Simulation summary

diamond cubic Si in Fd-3m, cubic, Os at an interstitial site, charge +1, spin 1/2, about D2d symmetry, nucleus: Si with 4 Si at 2.35 Å, 5.95 Å from the atom with the most spin, mean of 4 alike; HSE06 (remark: sensitive to the k-mesh; the isotropic part lacks core polarization); isotropic ²⁹Si hyperfine parameter A_iso: -7.05 MHz; anisotropic HF interaction constant b for ²⁹Si (defined by A∥ = a + 2b): -0.83 MHz